Calculated properties

compound; symmetry; functional; remark; G_H [GPa]; E_VRH [GPa]; C11 [GPa]; C12 [GPa]; C13 [GPa]; C33 [GPa]
Sc2MnNiAu8; I4/mmm; PET-OMat-S (machine-learned potential); -; 26.38; 73.79; 196.8; 47.01; 107.5; 183.5
Zr4AgGa; I422; MACE-MPA-0 (machine-learned potential); -; 21.73; 60.12; 106.0; 90.91; 68.36; 108.1
Mn₃Mo₂Si; R3̄m, rhombohedral; SevenNet-l3i5 (machine-learned potential); -; 69.18; 185.6; 320.2; 169.2; 155.5; 210.2
BiZn₂Ba₂SbF₂; P4mm, tetragonal; PET-MAD-S 1.6 (machine-learned potential); doubtful: the cell is unstable against strain in DFT; 21.83; 55.11; 93.03; 14.26; 28.01; 40.66